Ba2Ni2Au (Immm) by r2SCAN -> mean Bader charge (Ba) 1.10 e, mean Bader charge (Ni) -0.57 e, mean Bader charge (Au) -1.06 e
Cd2Nb2O7 (Ima2) by r2SCAN -> mean Bader charge (Cd) 1.36 e, mean Bader charge (Nb) 2.91 e, mean Bader charge (O) -1.22 e
Mn(N2H5)2(SO4)2 (P-1) by r2SCAN+U+rVV10 -> mean Bader charge (Mn) 1.59 e, mean Bader charge (N) -0.81 e, mean Bader charge (H) 0.50 e, mean Bader charge (S) 4.07 e, mean Bader charge (O) -1.43 e
Hg2TeS (P-4m2) by r2SCAN+rVV10 -> mean Bader charge (Hg) 0.38 e, mean Bader charge (Te) -0.15 e, mean Bader charge (S) -0.60 e
Ba2RhAs (Amm2) by r2SCAN+rVV10 -> mean Bader charge (Ba) 1.14 e, mean Bader charge (Rh) -1.04 e, mean Bader charge (As) -1.24 e
K5SbO5 (C2) by r2SCAN -> mean Bader charge (K) 0.82 e, mean Bader charge (Sb) 2.79 e, mean Bader charge (O) -1.37 e
CaScMg4 (C2/m) by r2SCAN -> mean Bader charge (Ca) 1.17 e, mean Bader charge (Sc) 0.85 e, mean Bader charge (Mg) -0.51 e
Ti3W(PO4)6 (R3) by r2SCAN -> mean Bader charge (Ti) 2.49 e, mean Bader charge (W) 3.29 e, mean Bader charge (P) 3.92 e, mean Bader charge (O) -1.43 e
CeMo6S8 (R-3) by r2SCAN -> mean Bader charge (Ce) 1.94 e, mean Bader charge (Mo) 0.99 e, mean Bader charge (S) -0.98 e
Rb2CoBr2F2 (C2/m) by r2SCAN+U+rVV10 -> mean Bader charge (Rb) 0.87 e, mean Bader charge (Co) 1.33 e, mean Bader charge (Br) -0.72 e, mean Bader charge (F) -0.82 e
Y3SbAs2 (Immm) by r2SCAN+rVV10 -> mean Bader charge (Y) 1.79 e, mean Bader charge (Sb) -1.70 e, mean Bader charge (As) -1.84 e
Tl2Cr2AsS6 (C2/m) by r2SCAN -> mean Bader charge (Tl) 0.64 e, mean Bader charge (Cr) 1.41 e, mean Bader charge (As) 1.02 e, mean Bader charge (S) -0.86 e
C6H5N2NaO6 (C2) by r2SCAN+rVV10 -> mean Bader charge (Na) 0.90 e, mean Bader charge (C) 0.24 e, mean Bader charge (O) -0.76 e, mean Bader charge (N) 0.30 e, mean Bader charge (H) 0.32 e
Ba2RhC2 (P-3m1) by r2SCAN -> mean Bader charge (Ba) 1.19 e, mean Bader charge (Rh) -0.74 e, mean Bader charge (C) -0.82 e
WPt5Cu2 (I4/mmm) by r2SCAN -> mean Bader charge (W) 1.44 e, mean Bader charge (Pt) -0.43 e, mean Bader charge (Cu) 0.34 e
Li2UTe3 (C2/m) by r2SCAN+rVV10 -> mean Bader charge (Li) 0.90 e, mean Bader charge (U) 1.75 e, mean Bader charge (Te) -1.19 e